At the r²SCAN level, AgF$_{6}$Ra in P-1, No. 2 (species: F2) shows an energy to give off F2 of 1.07 eV per molecule and a mass that the first step gives off as F2 of 4.2 %.
At the HSE level, GeNa$_{2}$Si in C2/c, No. 15 shows a calculated band gap of 1.38 eV.
According to r2SCANh, ClLaO$_{2}$Pb in P2$_{1}$/m, No. 11 has a calculated band gap of 4.26 eV.
According to r²SCAN, URuB4 in Pbam, no. 55 has a calculated band gap of 0.00 eV.
At the GGA-PBE level, AsGa$_{2}$MnNa in P4/nmm, No. 129 shows a volume of 19.8 Å³ per atom.
At the GGA-PBE level, Li2Cu2HfS4 in I-42m shows a calculated least direct gap of 2.30 eV.
According to r²SCAN, Cs2BiF5 in I4mm has a density of 4.87 g/cm³, an energy above competing phases of 76 meV/atom and a cohesive energy of 3.75 eV/atom.
According to r²SCAN, RbNaFeO(PO4) in P21/m has a net magnetic moment of 0.00 μB per atom.
According to r²SCAN, C$_{2}$EuMgO$_{6}$ in Pmc2$_{1}$, No. 26 (remark: the magnetic order is undecided) has a net magnetic moment of 0.70 μB per atom.
At the HSE06 under pressure (with r2SCAN+rVV10's cells and pressures) level, CaCdCs$_{4}$Se$_{4}$ in I222, No. 23 shows a least direct HSE06 gap's slope with the logarithm of the volume of -3.49 eV.
At the an optimally tuned hybrid with spin-orbit coupling level, NaTaO3 in R-3 shows a calculated band gap of 7.31 eV. As measured, NaTaO3 (orthorhombic, Pnma) has a band gap of 4.1 eV (direct).
According to r²SCAN, AlTcTi$_{2}$ in Fm-3m, No. 225 has a formation energy of -0.52 eV per atom.
According to r²SCAN, AgS$_{4}$V$_{2}$ in C2/m, No. 12 has a volume of 20.0 Å³ per atom.
According to GGA-PBE, Ti3Ir in Pm-3m has a density of 8.68 g/cm³, a cohesive energy of 6.19 eV/atom and a states at Fermi level of 1.60 per eV per atom.
According to HSEsol, BaRaTe$_{2}$ in R-3m, No. 166 has a net magnetic moment of 0.00 μB per atom.
At the r2SCAN+rVV10 level, La$_{2}$NiSb in Pnma, No. 62 shows a density of 6.90 g/cm³ and a cohesive energy of 4.95 eV/atom.
At the r²SCAN level, O$_{7}$Si$_{2}$Ti$_{2}$ in C2/m, No. 12 shows a largest atomic moment of 0.71 μB and a magnetisation of 0.00 T.
According to r²SCAN, ThCr2Si2-type Co$_{2}$Se$_{2}$Tl in I4/mmm, No. 139 has a density of 7.64 g/cm³, an energy above competing phases of 47 meV/atom, a cohesive energy of 3.59 eV/atom and a states at Fermi level of 0.47 per eV per atom.
At the r²SCAN level, Ge$_{2}$Mo$_{3}$V$_{3}$ in R32, No. 155 shows a net magnetic moment of 0.00 μB per atom.
At the r²SCAN level, GeTi$_{6}$Zn in Fm-3m, No. 225 shows a volume of 16.0 Å³ per atom.
According to r2SCAN+rVV10, ThMn12-type Be$_{12}$Ti has a volume of 8.5 Å³ per atom.
At the r2SCANh level, Cl$_{6}$MnNiRb$_{2}$ in P4/mmm, No. 123 shows a largest atomic moment of 4.41 μB, a magnetisation of 0.00 T and a lead of parallel spins over the best other order of -101 meV per magnetic atom.
At the r²SCAN level, C$_{3}$CuFeN$_{3}$ in P-1, No. 2 shows a largest atomic moment of 3.20 μB, a magnetisation of 0.00 T and a lead of parallel spins over the best other order of -10 meV per magnetic atom.
According to r²SCAN, Ge$_{2}$HfMn$_{2}$ in I4/mmm, No. 139 has a density of 9.34 g/cm³, an energy above competing phases of 110 meV/atom, a cohesive energy of 4.45 eV/atom and a states at Fermi level of 0.46 per eV per atom.
According to GGA-PBE, In$_{2}$S$_{6}$Zn$_{3}$ in P3m1, No. 156 has a net magnetic moment of 0.00 μB per atom.
According to GGA-PBE, VFe2 in I4/mmm has a net magnetic moment of 1.08 μB per atom.
According to r²SCAN, Ar$_{2}$F$_{6}$PTl in P-3m1, No. 164 has a calculated band gap of 6.91 eV.
According to GGA-PBE, OsSi$_{2}$Ta$_{4}$W$_{2}$ in I4/mcm, No. 140 (spin polarisation off) has a volume of 16.3 Å³ per atom.
According to r2SCAN+U, NiO$_{4}$U in I-4m2, No. 119 has a net magnetic moment of 0.00 μB per atom.
At the an optimally tuned hybrid (PBE-based, with a spin-orbit correction) level, CdO$_{4}$S in P6$_{2}$22, No. 180 shows a calculated excess of the least direct gap over the band gap, by the optimally tuned hybrid of 0.00 eV.
According to HSE, HgXe in Pm-3m, No. 221 has a calculated least direct gap of 3.87 eV.
According to HSEsol, Rb$_{2}$Se$_{3}$Zr in C2/c, No. 15 has a volume of 33.8 Å³ per atom.